Simulation summary

*Hf(NH2)Br2 → *Hf(NH2)Br + *Br on the Hf/N-terminated HfN(100) facet by optB88-vdW//rev-vdW-DF2 (remark: this method puts whole depositions too far uphill) → reaction energy at infinite separation of the adsorbed species -0.11 eV
CH3CH2I(ads) → CH3CHI(ads) + H(ads) on Ru(0001) at a PF3 precoverage of 2.9 nm⁻², 1.02 nm² cell by rev-vdW-DF2 (remark: not checked against measurements; an adsorbed state may be short-lived) → reaction energy at infinite separation of the adsorbed species 1.55 eV
Ge(001)-(2×1):H, reaction SiH3(g) + H* → SiH4(g) (abstraction by a radical) at a surface Sn atom next to Ge, 2.56 nm² cell by rev-vdW-DF2//r2SCAN+rVV10 (remark: not checked against measurements) → reaction energy after desorption of the gaseous product, relative to the separated reactants -1.28 eV, reaction energy ΔE, separated reactants → adsorbed products (before desorption) -1.48 eV, E_des of the gaseous product 0.20 eV
decomposition step of surface-bound cyclic CCH(O)CH2CH2CHCHCH2CH2 to cyclic CCH(O)CH2CH2CCHCH2CH2 plus adsorbed H on Ir(100) by optB88-vdW//rev-vdW-DF2 (remark: not checked against measurements) → reaction energy at infinite separation of the adsorbed species -0.54 eV
bare MgO(100), ligand transfer O* + BBr3 → O-BBr2* + Br*, which hands Br to a top Mg atom (originally bonded to 5 O), 1.41 nm² cell by r2SCAN+rVV10 (remark: not checked against measurements; the ligand ends on another atom) → reaction energy from the separated reactants to the product -1.70 eV
reaction Si2H6* + Cl* → SiH3SiH2* + HCl* on Si-terminated tetragonal MoSi2(112) precovered with 4.8 Cl per nm², 1.24 nm² cell by optB88-vdW//rev-vdW-DF2 (remark: not checked against measurements; the surface itself rearranges; the layer rearranges into a higher form than its reference, and a lower one may exist) → reaction energy at infinite separation of the adsorbed species 0.60 eV
SiHF3(a) → SiHF2(a) + F(a) on the Si-terminated (110) face of Mo5Si3 by optB88-vdW//rev-vdW-DF2 (remark: not checked against measurements) → reaction energy at infinite separation of the adsorbed species -0.74 eV
Ti(0001) with 0.8×10¹⁴ I/cm² on its terrace, etch step *TiI3 + *I → TiI4(g) (the Ti is an adatom, and takes I from the terrace), 1.19 nm² cell by rev-vdW-DF2//r2SCAN+rVV10 (remark: not checked against measurements; its electronic state is in doubt; r2SCAN+rVV10's magnetism here may be an artefact) → ΔE_rxn including desorption of the products 6.63 eV, ΔE_rxn (to adsorbed products) 0.43 eV, desorption energy (E_des) of the gas-phase product 6.21 eV
α-quartz SiO2(0001) surface with 9.7 F atoms/nm², etch step (*O)SiF3 + *Si-F → *O-*Si + SiF4(g) (SiF4 leaving, with a neighbour's F; once the site has reacted with 1 HF), 1.44 nm² cell by RPBE//r2SCAN+rVV10 (remark: r2SCAN+rVV10 missed its lab check on desorption) → ΔE for the reaction giving separated products 1.65 eV
the reaction Ti(N(CH3)2)2Cl2* + SiH3* → Ti(N(CH3)2)2Cl* + SiH3Cl* on Si/Ti-terminated Ti5Si3(0001) by rev-vdW-DF2 (remark: this method puts whole depositions too far uphill; the program warned about an electronic state) → reaction energy at infinite separation of the adsorbed species 0.13 eV
the reaction Ni(cyclo[CCHCHCHCH])* → Ni* + cyclo[CCHCHCHCH]* on Al-terminated Ni2Al3(10-11) by r2SCAN+rVV10//rev-vdW-DF2 (remark: this method puts whole depositions too far uphill) → reaction energy at infinite separation of the adsorbed species 0.84 eV
the reaction SiHSiH* → 2 SiH* on Rh(100) by optB88-vdW//rev-vdW-DF2 (remark: not checked against measurements; an adsorbate has partly split) → reaction energy at infinite separation of the adsorbed species -0.06 eV
otherwise clean pseudomorphic Si0.5Ge0.5(001)-2×1 on Si (−2.0% in-plane strain), reaction Ge2H5* → GeH2* + GeH3* (decomposition of an adsorbed fragment; the group's GeH3 moves to a surface Si atom that is three or more bonds from its site, and its Ge atom bonds to a surface Ge atom that is two bonds from its site) at the two atoms of one dimer (Si-Ge2H5 and Si-H), 2.36 nm² cell by rev-vdW-DF2//r2SCAN+rVV10 (remark: not checked against measurements; a bare dimer is flat rather than buckled in some state; one random arrangement of the alloy; the surface rearranged as it relaxed) → reaction energy into the product at the optimal site identified -0.54 eV
hydrogen-free a-SiOC containing 9 at.% carbon (Si42C10O64 cell), reaction Si-O + H2S → Si-SH + H-O of one molecule with one Si-O bond, at one 1.66 Å bond picked as typical, with the attacked Si bonded to 3 O and 1 C, and the leaving O to 2 Si at an angle of 129° to the bond by PBE0-D3(BJ) on r2SCAN+rVV10 geometries (remark: the same calculation in r2SCAN+rVV10 missed its lab check on reaction energies; the glass is a bond-switching model; other bonds change too) → energy of reaction from the separated gas molecule and glass, negative when energetically favored 1.62 eV
reaction TaHCp2* → TaCp2* + H* on N-terminated ε-TaN(10-11) by optB88-vdW//rev-vdW-DF2 (remark: this method puts whole depositions too far uphill; an adsorbate's ring lies on the surface, and has nearly left its metal) → reaction energy at infinite separation of the adsorbed species -0.51 eV
Ge(111), with one Br on each top Ge atom, etch step (*Ge)3GeBr + NH3(g) → (*Ge)3Ge(NH2) + HBr(g) (NH3 replacing Br), 1.25 nm² cell by rev-vdW-DF2//r2SCAN+rVV10 (remark: not checked against measurements; other bonds change too) → ΔEr from isolated reactants to desorbed products 0.76 eV, reaction energy before product desorption, relative to the separated reactants 0.43 eV, desorption energy (E_des) of the gas-phase product 0.33 eV